Calculated properties

Crystal	System	Theory	Remark	E$_{ea}$ relative to the bulk conduction-band edge (positively polarised face) [eV]	Bulk-referenced electron affinity (negative polarization face) [eV]
a free-standing (101) film of 4 cation layers cut from polar orthorhombic (Pca21) Hf0.5Zr0.5O2	polar axis c, Hf and Zr in alternate planes, 1×2 cell, with 1 × (O²⁻ added on the positive face and O²⁻ taken off on the negative face) per 74 Å² cell	HSE06 on r2SCAN+rVV10 geometries	not checked against measurements; it may have no barrier to the lower form; only metastable; the k-mesh can miss a band edge	2.01	1.99